Calculated properties

We ran a mean-field microkinetic model on optB88-vdW//rev-vdW-DF2 (worse than guessing on published processes) on thermal ALD of Mo on Mo(110) from MoO2Br2, then chd (doses: 10 Pa for 2 s then 100 Pa for 10 s, with 5 s purges, chd: 1,3-cyclohexadiene) (remark: this model missed its lab check; saturation is unsure, as dense layers rebuild the surface; no growth of Mo, with solid MoO2 favoured; that may be false, as this functional puts deposition too far uphill) and found that its net growth per cycle (GPC) of Mo at 400 °C is 0.00 atoms/nm².